Simulation summary

According to PBE, NbNa<sub>2</sub>F<sub>6</sub> (space group P4<sub>2</sub>/mnm, No. 136) has a largest atom-resolved magnetic moment of 0.47 μ_B, a spontaneous magnetization of 0.09 T and an energy of the lowest non-ferromagnetic order relative to the ferromagnetic state of 0.0 meV per magnetic atom.
According to r2SCAN+rVV10, AuAgRb<sub>2</sub>Cl<sub>6</sub> (space group C2/m, No. 12) has a mass per unit volume of 4.18 g cm⁻³, a ΔE vs. competing phases of -11 meV/atom and a cohesion energy of 2.97 eV per atom.